DFT results

* hexagonal lanthanum oxide, copper substituting for lanthanum (Cu_La), N↑ − N↓ equivalent to 0 μB at q = 0 and 1 μB at q = -1: r²SCAN (remark: it has rearranged away from the named sites; this method missed its lab check) charge-state transition level (0/-1) referenced to the VBM 1.26 eV, charge-state transition level (0/-1) under the CBM 2.97 eV
* silicon-I, gadolinium at a substitutional site (Gd_Si), charge state +1, Gd relaxed off-center: r2SCAN + T-matrix (remark: not checked against measurements) lowest-lying phonon scattering resonance frequency, phase-shift derived, sharp or broad 1.3 THz
* adsorbed CH₃C(C)NH₂ on Co/Si-terminated CoSi₂(110): r2SCAN+rVV10//rev-vdW-DF2 (remark: the same calculation in rev-vdW-DF2 missed its lab check) formation energy relative to CH₄(g), NH₃(g) and H₂(g) 3.15 eV
* O_i in amorphous InGaZnO₄, at a site where it rests at charge 0 as a peroxide ion, with O bonded to Ga at 2.05 Å, and O bonded to In at 2.15 Å, In at 2.21 Å, In at 2.65 Å: HSE06 (remark: a learned potential made the glass; not checked against measurements, and a related check on crystals missed; a single hole may be bound too weakly; one site in one model; includes a lasting rearrangement of the glass) effective correlation energy U_eff -0.68 eV
* bare diamond(100), with symmetric dimers (2×1), surface C atom (bonded to 3 C, and to C of the adsorbate; 0.1 Å above the adsorbate-free surface's top heavy atom) beside reacted SiMe3Cl (split into C2H6ClSi (on C) and CH3 (on C)), coverage 0.99 × 10¹⁴ cm⁻²: PBEsol ΔSCF on r2SCAN+rVV10 geometries (remark: its lab check passed, but had no case like this; other products may be lower) BE(C 1s) relative to E_vac of the surface prior to adsorption (single-line experimental calibration) 290.77 eV, C 1s relative binding energy (substrate line set to zero) -0.29 eV
* ordered Hf₀.₅Zr₀.₅O₂ (Pc), tantalum–lanthanum complex (Ta_Hf–La_Hf), polar orthorhombic phase, Hf and Zr in alternate (001) planes, charge -1, spin 1/2, about C1 symmetry, nucleus: O with 1 Ta at 1.97 Å, 1 Zr at 2.08 Å and 1 La at 2.40 Å, 1.97 Å from the atom with the most spin: HSE06 ¹⁷O isotropic hyperfine coupling constant 3.75 MHz, anisotropic ¹⁷O hyperfine coupling constant b (A∥ = a + 2b) -4.90 MHz, ¹⁷O quadrupole coupling constant 2.42 MHz, asymmetry of the EFG tensor 0.75, integrated spin magnetization in the atom's Voronoi volume 0.049 electrons, p-projected spin magnetization within the atom's PAW sphere 0.007 electrons
* wurtzite gallium nitride (P6₃mc), manganese–cadmium complex (Mn_Ga–Cd_Ga), charge +1, spin 1, about Cs symmetry, nucleus: Ga with 4 N at 1.92 to 2.03 Å, 3.2 Å from the atom with the most spin, mean of 2 alike: PBEsol on HSE06 geometries (remark: the isotropic part lacks core polarization) ⁶⁹Ga isotropic hyperfine coupling 28.8 MHz, ⁶⁹Ga anisotropic hyperfine parameter b (A∥ = a + 2b) 2.56 MHz
* zinc-blende InP (F-43m), N on P's site next to P on In's site, charge 0, C3v symmetry, local vibrational mode: the highest of 7 found about its light atoms, 2-fold degenerate: RPBE at r2SCAN's lattice (remark: further local modes may be missing) harmonic mode frequency ω (64-site supercell, Brillouin zone sampled at one point) 541 cm-1